DFT results

PBEsol gives K2CaH3F (space group Immm) (+1% biaxial strain in the (001) plane, other dimensions held) a lowest optical phonon frequency at Γ (imaginary shown as negative) of 61.84 1/cm.
PBEsol+SOC gives half-Heusler BiRhZr a lowest optical phonon frequency at Γ (imaginary shown as negative) of 159.4 1/cm.
PBEsol gives monoclinic ordered In₀.₆Ga₀.₄P₀.₄Sb₀.₆ (space group C2) a lowest optical phonon frequency at Γ (imaginary shown as negative) of 56.95 1/cm.
SevenNet-l3i5 (machine-learned potential) predicts that hexagonal InTi₃N₂ (space group P6₃/mmc) has a lowest optical phonon frequency at Γ (imaginary shown as negative) of 49.14 1/cm.